Computed values

r²SCAN run on HfIn3Na3S8 in R-3m, #166 finished: V/N = 22.2 Å3/atom